First-principles data

Formula & Symmetry & System & Theory & Remark & Isotropic ¹¹⁵In hyperfine coupling a [MHz] & Axial ¹¹⁵In hyperfine coupling b (A∥ = a + 2b) [MHz] \\
\hline
InGaZnO$_{4}$ & P2/m, #10 & W at the In position complexed with an In vacancy, Ga and Zn ordered in rows, charge +2, spin 1, on the In site with 6 O at a mean 2.19 Å and the In site with 6 O at a mean 2.19 Å, about C2 symmetry, nucleus: In with 6 O at 2.11 to 2.22 Å, 2.22 Å from the atom with the most spin, mean of 2 alike & DD-PBE0 on HSE06 geometries & the isotropic part lacks core polarization & -40.5 & -1.11 \\
c-In$_{2}$O$_{3}$ & - & Ru at the In position, charge +2, spin 3/2, on the In site with 6 O at a mean 2.18 Å, about S6 symmetry, nucleus: In with 6 O at 2.10 to 2.33 Å, 3.36 Å from the atom with the most spin, mean of 6 alike & DD-PBE0 on HSE06 geometries & the isotropic part lacks core polarization & 28.9 & 2.65 \\